Calculated properties

* SrMg2Rh (R3m), (11-20) surface, 9.2 Å film: DFT-HSE06 (remark: doubtful: it includes the strain energy of another functional's geometry) specific surface energy 0.7 J/m2
* Cs3Au2Br (P4/mmm), (110) surface, 8.9 Å film: DFT-r2SCAN specific surface energy 0.2 J/m2